Calculated properties

electron-impact cracking of IrH2 gas to IrH⁺ + H + 2e⁻
functional: B2GP-PLYP-D3(BJ)//ωB97X-D3(BJ)
remark: not checked against measurements
thermochemical threshold energy at 0 K: 11.82 eV

the gas-phase dissociative ionization e⁻ + SnMe2(vinyl) → SnMe(vinyl) + CH3⁺ + 2 e⁻
functional: PBE0-D3(BJ)//ωB97X-D3(BJ)
remark: not checked against measurements
thermochemical threshold energy at 0 K: 11.61 eV

gas-phase dissociative electron attachment e⁻ + AgCl(CNMe) → AgCl⁻ + CNMe, CNMe: methyl isocyanide
functional: B2GP-PLYP-D3(BJ)//ωB97X-D3(BJ)
remark: not checked against measurements
thermochemical threshold energy at 0 K: 0.22 eV

gas-phase dissociative electron attachment e⁻ + FeCp(CO)2 → Fe(CO)2 + Cp⁻
functional: ωB97M-V//ωB97X-D3(BJ)
remark: not checked against measurements
thermochemical threshold energy at 0 K: 2.05 eV

the gas-phase dissociative ionization e⁻ + IrHCl2 → IrCl2⁺ + H + 2 e⁻
functional: PBE0-D3(BJ)//ωB97X-D3(BJ)
remark: not checked against measurements
thermochemical threshold energy at 0 K: 12.47 eV

gas-phase dissociative ionization e⁻ + hfac → CF3CCHC(O)CF3 + O⁺ + 2 e⁻, parent molecule: the neutral radical of the hexafluoroacetylacetonato ligand
functional: r2SCAN-D4//ωB97X-D3(BJ)
remark: not checked against measurements
thermochemical threshold energy at 0 K: 19.09 eV

dipolar dissociation (DD) channel e⁻ + RhOCl → Cl⁻ + [RhO]⁺ + e⁻ (gas phase)
functional: B2GP-PLYP-D3(BJ)//ωB97X-D3(BJ)
remark: not checked against measurements
thermochemical threshold energy at 0 K: 8.43 eV

the gas-phase dissociative electron attachment e⁻ + PdO(OH) → PdO⁻ + OH
functional: ωB97M-V//ωB97X-D3(BJ)
remark: not checked against measurements
thermochemical threshold energy at 0 K: 1.12 eV